- KNi3AlSi3O10(OH)2 [P1]: r2SCAN+U m_e* 0.52 m_e
- In4Br7 [C2/c]: r2SCAN+rVV10 E(VB) − E(VB−1) 0.00 eV
- HfFe4B [P6/mmm]: r2SCAN meta-GGA DOS(E_F) (with SOC) 0.48 per eV per atom, cohesive energy per atom with spin-orbit coupling (SOC) 5.28 eV atom⁻¹
- KCoS2 [P-3m1]: HSE06 hybrid DFT calculated E_g^dir 2.77 eV, calculated electronic band gap E_g with SOC included 2.17 eV
- LaSe2F [Cm]: r2SCAN meta-GGA average volume per atom 23.0 A^3/atom
- PtP2 [Pnnm]: r2SCAN meta-GGA E(VB) − E(VB−1) 1.10 eV
- WFe3 [P4/mmm]: r2SCAN meta-GGA reflection dip wavelength λ_dip 410 nm, R at the reflectance dip 53 %
- KZnPuTe3 [Cmcm]: r2SCAN+rVV10 K 3p PDOS per atom integrated over occupied states 6.0, occupied K 3p band center relative to the valence band maximum -14.40 eV, Zn 3d PDOS per atom integrated over occupied states 10, occupied Zn 3d band center relative to the valence band maximum -7.38 eV, Pu 6d PDOS per atom integrated over occupied states 2.2, Pu 5f PDOS per atom integrated over occupied states 5.4
- In3NpBr7 [Cm]: r2SCAN+U average Bader volume of In 32.5 Å3, average Bader volume of Np 20.1 Å3, average Bader volume of Br 38.6 Å3
- Zr3OsCu [Cmcm]: r2SCAN meta-GGA density of states at the Fermi level 0.80 per eV per atom
- Ni4PtSn [P6/mmm]: r2SCAN meta-GGA average Bader charge of Ni 0.02 e, average Bader charge of Pt -0.81 e, average Bader charge of Sn 0.74 e
- KCdRuCl6 [P312]: r2SCAN+rVV10 ΔE_hull 36 meV per atom, cohesive energy (E_coh) 3.21 eV atom⁻¹, crystallographic density D_x 3.16 g/cm³
- Mg5Ni [C2/m]: r2SCAN meta-GGA L* 90, color coordinate a* -2, CIELAB yellow-blue coordinate b* -1, chroma (C*_ab) 2
- BaNi2Zn3 [Cmcm]: r2SCAN meta-GGA elastic constant C11 106 GPa, elastic constant C12 59.9 GPa, elastic constant C13 43.5 GPa, elastic constant C22 118 GPa, elastic constant C23 67.1 GPa, elastic constant C33 140 GPa
- C12H22O2 [P21]: r2SCAN+rVV10 electron m* (∥ b) 1.4 m_e, conduction-band effective mass along a 3.9 m_e
- Co2MnAl [Fm-3m]: r2SCAN meta-GGA calculated band gap E_g 0.00 eV
- MgCr2V2S8 [Imm2]: r2SCAN meta-GGA average Bader charge of Mg 1.67 e, average Bader charge of Cr 1.41 e, average Bader charge of V 1.61 e, average Bader charge of S -0.96 e
- Y5Fe2Au [I4/mcm]: r2SCAN meta-GGA Y 4d contribution to N(E_F) in states per eV per Y atom 0.74, Fe 3d contribution to N(E_F) in states per eV per Fe atom 0.59, Au 5d contribution to N(E_F) in states per eV per Au atom 0.043
- Ca8IrPd2 [C2/m]: r2SCAN meta-GGA imaginary part of the interband dielectric function at 3 eV 5.4, imaginary part of the interband dielectric function at 5 eV 4.8
- ZrAu6Zn [C2/m]: r2SCAN meta-GGA V_zz at the Zr nucleus 2.22 ×10²¹ V/m², Zr-site field-gradient asymmetry parameter 0.89, abs(C_Q) for Zr 9.44 MHz, highest-frequency Zr NQR line 2.54 MHz, V_zz at the Zn nucleus -2.84 ×10²¹ V/m², Zn-site field-gradient asymmetry parameter 0.35
- NiPtTeO6 [P42nm]: r2SCAN+U formation enthalpy -1.07 eV atom⁻¹
- Ca2In8Al [P4/mmm]: r2SCAN meta-GGA shear modulus 14.1 GPa, E-modulus 38.1 GPa, Poisson's ratio 0.35, crystallographic density D_x 6.02 g/cm³, bulk modulus 43.5 GPa, universal elastic anisotropy (A_U) 0.28
- åkermanite-type Ba2CoGe2O7: r2SCAN+U V_zz at the Ba nucleus -8.92 ×10²¹ V/m², Ba-site field-gradient asymmetry parameter 0.49, abs(C_Q) for Ba 50.9 MHz, highest-frequency Ba NQR line 26.5 MHz, V_zz at the Co nucleus 5.30 ×10²¹ V/m², Co-site field-gradient asymmetry parameter 0.00
- Ta3Br7 [Cmce]: r2SCAN+rVV10 slope of E_g versus pressure 38.2 meV/GPa, calculated dE_g/d ln V -0.73 eV, calculated direct band gap deformation potential ∂E_g,dir/∂ln V -0.72 eV, bulk modulus 19.1 GPa